## gaseous SnBr2
PBE0-D3(BJ) results
coordination bond length Sn-Br, central atom to ligand: 2.515 Å
partial charge on the central Sn from IAO population analysis: 0.65 e
Bader charge of the central Sn atom: 1.09 e